Simulation summary

We ran r2SCAN+D3(BJ) on intermetallic V2Ga in I4/mmm, #139 (on the lattice of V2Al) (remark: doubtful) and found that its c-axis Drude plasma frequency is 2.107 eV.

When TiV2S4Se2 in P-3m1 (on the lattice of TiSn2S4Se2) is calculated with vdW-DF-cx, the density of states within about 0.2 eV of the Fermi energy is 0.756 states/eV per atom, the spin polarization near the Fermi level is 82.21 % and the largest atomic spin magnetic moment is 1.491 μ_B.